ScAl7N8 (Cm), C on N's site, an ordered alloy, on the 4b site with 3 Al + 1 Sc neighbours at a mean 1.91 Å / r2SCAN with HSE06 band edges (remark: a charge may not be stable; an unsure finite-size correction; the carriers may be the host's own; the host's gap may be too narrow; this method missed its lab check) / transition level above valence band (+5/+4): 0.22 eV / transition level below conduction band (+5/+4): 5.13 eV
otherwise H-passivated Si(001)-(2×1) surface, band of the symmetric Ge-H stretch of GeH3 bonded to Ge (one mode per cell) at the reacting site after the step GeH4(g) → GeH3* + H* (at the two atoms of one dimer (bare Ge and bare Ge)), 2.4 nm² cell / rev-vdW-DF2 (remark: the product may have lower forms) / mean length of the stretching bonds: 1.542 Å
BCl₃ on amorphous SiO₂ with 4.1 Si-CH₃ groups/nm², coverage 0.69 per nm², reacted: split into BCH3Cl2 (with CH3 from the surface, unbound) and Cl (on Si), 1 B-Cl bond opened / ωB97M-V//r2SCAN+rVV10 (remark: not checked against measurements; one small patch, and a learned potential made the glass; other products may be lower) / reactive adsorption energy from the gas (negative if exothermic): -0.78 eV
zinc-blende GaP (F-43m), Ge on P's site / DD-RSH-CAM (remark: this method missed its lab check) / highest stable charge: 1 e / lowest stable charge: -1 e
nitrogen incorporated in place of oxygen in an amorphous oxide of In, Ga and Zn in the atomic ratio 1:1:4, charge +1, as N bonded to an O, with O bonded to In at 2.19 Å, In at 2.27 Å, Zn at 2.44 Å, and N bonded to Ga at 1.93 Å, Zn at 1.97 Å, Zn at 2.06 Å / r²SCAN (remark: a learned potential made the glass; the holes would rather be in the valence band) / O-N bond length: 1.545 Å / highest harmonic wavenumber of the defect's atoms, with the host held: 727 cm-1 / Bader charge of that O: -0.90 e / Bader charge of that N: -0.91 e
the reaction Ru(C2H4)Cp(CO)2* → RuCp(CO)2* + C2H4* on Ru(10-15) / RPBE//rev-vdW-DF2 (remark: this method puts whole depositions too far uphill) / reaction energy (each species adsorbed separately): -1.40 eV
reaction Ta(HBr)N* → TaN* + HBr* on N-terminated ε-TaN(10-11) / harmonic transition-state theory on r2SCAN+rVV10//rev-vdW-DF2 (remark: the same calculation in rev-vdW-DF2 missed its lab check on barriers; further bonds break past the saddle) / log10 of the forward rate constant in s⁻¹ (200 °C): 2.6 / log10 of the forward rate constant in s⁻¹ (300 °C): 4.4 / log10 of the forward rate constant in s⁻¹ (400 °C): 5.6 / log10 of the backward rate constant in s⁻¹ (300 °C, per site at unit coverages): 2.7
Mg atom inserted into amorphous Ru₅₀Ta₅₀, relaxed from the largest voids, mean over sites / r²SCAN (remark: not checked against measurements; a learned potential made the glass) / solution energy (against bulk Mg): 0.88 eV
V (Im-3m), C trapped at a vacancy, C next to 6 V / r²SCAN (remark: run without spin, though r2SCAN would give the crystal moments) / shortest C-V distance: 1.96 Å / distance of C from the nearest ideal V site (an occupied one): 1.38 Å / distance of C from the nearest vacated V site: 3.5 Å
the gas-phase dissociative ionization e⁻ + MoCpH(CO)2 → MoCpH(CO) + CO⁺ + 2 e⁻ / r2SCAN-D4//ωB97X-D3(BJ) (remark: not checked against measurements; a ground state's spin is unsure) / thermochemical threshold energy at 0 K: 16.20 eV
free pair of neutral zinc and silver atoms, lowest electronic state found, head-on collision, by centre-of-mass energy / scalar-relativistic r2SCAN (remark: not checked against measurements) / distance of closest approach (at 1 eV): 1.951 Å / distance of closest approach (at 3 eV): 1.807 Å / distance of closest approach (at 10 eV): 1.589 Å / distance of closest approach (at 30 eV): 1.360 Å / distance of closest approach (at 100 eV): 1.100 Å / distance of closest approach (at 300 eV): 0.855 Å
the reaction Ni(dmap)2(g) + SiH3N(CH3)2(g) → NiSi(s) + 2 CH3N(CH3)CH2C(CH3)O(g) + CH3NCH2(g) + 3 H2(g), dmap: 1-dimethylamino-2-propoxide / optB88-vdW//rev-vdW-DF2 (remark: this method missed its lab check, putting depositions too far uphill) / electronic reaction energy: 1.56 eV / reaction free energy with each gas at 1 bar (200 °C): -2.04 eV / reaction free energy with each gas at 1 bar (300 °C): -2.67 eV / reaction free energy with each gas at 1 bar (400 °C): -3.30 eV
FeB-type TiSi, (010) top surface, current in that plane and perpendicular to [001], single crystal with fully diffuse surfaces / r2SCAN + a Boltzmann size-effect model (remark: not checked against measurements; its bulk resistivity comes from a calculation that missed its lab check) / square-wire resistivity at 295 K (5 nm wide): 84.7 μΩ cm / square-wire resistivity at 295 K (10 nm wide): 52.6 μΩ cm / square-wire resistivity at 295 K (20 nm wide): 36.2 μΩ cm
cubic CdTe (#216), intrinsic-type stacking fault on the (111) plane, under 2% compressive biaxial strain in the plane / HSE06 on r2SCAN geometries / step in an electron's potential energy across the fault (going towards the cation face): 0.005 eV
dissociation of adsorbed CH₂CHCCH into CHCHCCH* and H* on Al-terminated θ-CuAl₂(001) / harmonic transition-state theory on rev-vdW-DF2 (remark: this method missed its lab check on barriers) / log10 of the forward rate constant in s⁻¹ (200 °C): 4.4 / log10 of the forward rate constant in s⁻¹ (300 °C): 5.9 / log10 of the forward rate constant in s⁻¹ (400 °C): 7.0 / log10 of the backward rate constant in s⁻¹ (300 °C, per site at unit coverages): 8.6 / log10 of the reaction probability per collision from the gas (300 °C): 0.0
the gas-phase ion-pair formation e⁻ + CH2OMe → HCHO⁺ + CH3⁻ + e⁻, parent molecule: methoxymethyl radical / r2SCAN-D4//ωB97X-D3(BJ) (remark: not checked against measurements) / thermochemical threshold energy at 0 K: 11.12 eV
InGaZnO₄ in the amorphous phase, O atom (neighbours Zn at 1.94 Å (which has 5 O), Zn at 2.00 Å (4 O), In at 2.06 Å (5 O), Zn at 2.20 Å (6 O); 3.27 Å from the defect) at an O vacancy holding one H (charge -1; as H on metal; the missing O was bonded to 3 In and 1 Ga; nearest metals In at 2.1 Å, In at 2.3 Å, Ga at 2.4 Å, In at 2.6 Å and Ga at 3.7 Å) / r2SCAN ΔSCF (remark: not checked against measurements; a learned potential made the glass; metals trap two of the electrons, and in HSE06 such forms are almost never as stable as charge +1; without the cell's charged background, about 0.2 eV higher per unit of positive charge) / core-level O 1s binding-energy shift (relative to its element's mean in the defect-free film): -0.87 eV
Σ3 [11̄0] asymmetric tilt grain boundary with boundary planes (551̄) and (117) in bcc W / r²SCAN (remark: not checked against measurements) / work of separation to the crystal's plain, relaxed faces: 5.87 J/m² / work of cleaving the perfect crystal on the boundary's planes: 7.91 J/m²
Si₀.₅Ge₀.₅(100) with all dimers as OH–Si–Ge–H, alternating in orientation along the row, O atom (in Cl2HMoO2; bonded to Mo, and to Si and Ge of the surface) of reacted MoO2Cl2 (split into Cl2MoO (on Ge and H) and O (on Ge and Si)), coverage 0.82 per nm² / r2SCAN on r2SCAN+rVV10 geometries (remark: one random arrangement of the alloy; other products may be lower) / Bader charge of O (ground state): -1.45 e / Bader charge of O (with the core hole, counting its charge): -0.91 e / adsorbate's gain of Bader electrons with the core hole (which overstates the charge transfer): 0.35
the aqueous cleavage of the Sc-O bond of Sc(OH)2(H2O)-OSc(OH)2(H2O) (a cluster model of Sc2O3) by HF2⁻, 3 further explicit waters, etchant at 1 mol/L, a path on which the metal first binds the new group / r2SCAN-D4/SMD//B3LYP-D4 (remark: this method missed its lab check; includes the metal's uptake of water; the metal may hold too few waters; forms with a further bridge, which can be much lower, were left out) / Gibbs energy of the reactant complex relative to the separated reactants (25 °C): -57.0 kJ/mol / Gibbs energy of the first transition state relative to the separated reactants (Sc-F forms, 25 °C): -30.5 kJ/mol / Gibbs energy of the first intermediate relative to the separated reactants (with the bond whole and a new group other than water on the metal, 25 °C): -112.4 kJ/mol / Gibbs energy of the second transition state relative to the separated reactants (Sc-F forms, 25 °C): -76.7 kJ/mol / Gibbs energy of the second intermediate relative to the separated reactants (with the bond whole and a new group other than water on the metal, 25 °C): -137.3 kJ/mol / Gibbs energy of the third transition state relative to the separated reactants (2 H transfers, 25 °C): -110.1 kJ/mol
Ni(tmeda)(CH3)Cl adsorbed on Ni(111), tmeda: tetramethylethylenediamine / rev-vdW-DF2 / longest C-N bond length within the adsorbate: 1.49 Å / C-C bond length within the adsorbate: 1.52 Å / Ni-N bond length within the adsorbate: 2.17 Å / Ni-Cl bond length within the adsorbate: 2.39 Å
amorphous mixed oxide of indium, gallium and zinc in the atomic proportions 3:2:1, In atom (bonded to 6 O; 3.74 Å from the defect) at an O vacancy (charge +2; the missing O was bonded to 2 In and 2 Ga; nearest metals In at 2.2 Å, Ga at 2.2 Å, Ga at 2.3 Å, In at 2.4 Å and In at 3.0 Å) / r²SCAN (remark: not checked against measurements; a learned potential made the glass; includes a lasting rearrangement of the glass; without the cell's charged background, about 0.2 eV higher per unit of positive charge; with the core hole its sign may differ) / initial-state In 1s binding-energy shift (relative to its element's mean in the defect-free film): -0.24 eV / initial-state In 1s binding-energy shift (relative to the same atom without the defect): 0.08 eV
amorphous mixed oxide of indium, gallium and zinc in the atomic proportions 5:1:3, O atom (neighbours Zn at 1.92 Å (which has 4 O), Zn at 2.10 Å (4 O), In at 2.12 Å (5 O), In at 2.29 Å (4 O); 2.8 Å from the defect) at an O vacancy (charge +1; the missing O was bonded to 3 In and 1 Zn; nearest metals In at 1.9 Å, In at 2.1 Å, In at 2.7 Å, Zn at 2.7 Å and In at 3.6 Å) / HSE06 on r2SCAN geometries (remark: a learned potential made the glass; it may ionize in a larger cell; this form is never the stable one in HSE06) / net s spin on the atom (in its PAW sphere): 0.006 electrons / net p spin on the atom (in its PAW sphere): 0.046 electrons
fluorinated (1̄11)-oriented slab of monoclinic ZrO₂ with 18.0 × 10¹⁴ fluorine atoms per cm², reaction Zr(THF)* + 4 F* → Zr vacancy + ZrF4(THF)(g) at a top Zr atom (originally bonded to already come out onto the surface, 6.4 Å from its site, and has 6 F), in a rebuilt form of the surface, 1.33 nm² cell / HSE06-D3(BJ)//r2SCAN+rVV10 (remark: not checked against measurements; includes a rearrangement of the surface; the surface has many rebuilt forms, and lower ones may exist; the surface is metastable, as it has a lower form) / desorption energy of the etch product: 3.11 eV
one Rh atom on free-standing pristine monolayer 1H-TaS2 / rev-vdW-DF2 (remark: not checked against measurements) / barrier to pass through the sheet from its deepest site: 2.69 eV
perovskite SrTiO3 with 1 Zr for Ti in 4 formula units, (001) film clamped to the lattice of LaNiO3, space group P4 / DD-PBE0 on r2SCAN+rVV10 geometries (remark: not checked against measurements; for one orientation of the dopants) / calculated band gap: 3.9 eV
the gas-phase reaction InH2(nPr) → InH + C3H8 / ωB97M(2)//PBE0-D3(BJ) (remark: not checked against measurements) / reaction enthalpy at 298 K: -25.8 kJ/mol
polar orthorhombic (Pca21) Hf0.5Zr0.5O2 with Yb on 18.8% of the cation sites and compensating vacancies on 4.69% of the O sites, stress-free, one quasi-random Hf13Zr13Yb6O61 cell / r²SCAN (remark: the polar phase is strongly distorted) / mean static permittivity (at fixed strain): 24.5 / static permittivity along the long axis a (at fixed strain): 21.3 / static permittivity along b (at fixed strain): 24.8 / static permittivity along the polar axis c (at fixed strain): 27.5
β-Si3N4 (P63/m), Pd on Si's site, net spin 3 μB at charge -1 and 2 μB at charge -2 / r²SCAN (remark: the spin is unsure; such barriers missed their lab check, and real ones can be far lower) / Marcus capture barrier (electron capture at charge -1): 1.58 eV / Marcus capture barrier (hole capture at charge -2): 0.92 eV
a-In-Zn-O (cation ratio In:Zn = 1:1), Zn atom (bonded to 4 O; 3.04 Å from the defect) at an O vacancy (charge +2; the missing O was bonded to 4 In; nearest metals In at 2.1 Å, In at 2.3 Å, In at 2.6 Å, In at 2.7 Å and Zn at 3.0 Å) / HSE06 on r2SCAN geometries (remark: such values missed their lab check; a learned potential made the glass; includes a lasting rearrangement of the glass) / quadrupole coupling C_Q of ⁶⁷Zn: 14.3 MHz
gas-phase reaction SnMe3(OMe) → SnMe3 + OMe / a collision-limit estimate on r2SCAN-D4//PBE0-D3(BJ) (remark: not checked against measurements) / log10 of an upper bound on the high-pressure rate constant in s⁻¹ (200 °C): -16.6 / log10 of an upper bound on the high-pressure rate constant in s⁻¹ (300 °C): -10.5 / log10 of an upper bound on the high-pressure rate constant in s⁻¹ (400 °C): -6.2
gaseous WO, name: tungsten monoxide / ωB97M-V//ωB97X-D3(BJ) (remark: a ground state's spin is unsure) / W 6s share of the orbital emptied by vertical ionization: 86 % / W 5d share of the orbital emptied by vertical ionization: 8 % / share of the orbital emptied by vertical ionization that lies outside the free atoms' occupied shells: 5 % / root-mean-square radius of the orbital emptied by vertical ionization: 1.8 Å